Compound; Symmetry; System; Theory; Result; measured
Si2GeN4; P1; neutral Ge interstitial, 28-atom cell, from the pure elements; DFT (r2SCAN); formation energy 5.09 eV; -
monoclinic Ta2As3P; C2/m, No. 12; -; MACE-MPA-0 (machine-learned potential); "G_VRH 77.39 GPa; aggregate Young's modulus Y (VRH) 197.2 GPa; maximum phonon frequency at Γ (simulation cell) 278.7 cm-1"; -
TiNbO4; Cmmm; (100) surface, 6.6 Å film; DFT (PBEsol); "mean distance to the closest neighbouring atom 1.896 Å; geometric slab thickness excluding atomic radii 6.227 Å; minimum atomic pair distance r_min 1.810 Å"; -
rock-salt HfN; Fm-3m; (001) surface, 11.2 Å film; DFT (PBEsol); vacuum work function 2.34 eV; HfN (Fm-3m): work function 3.7 eV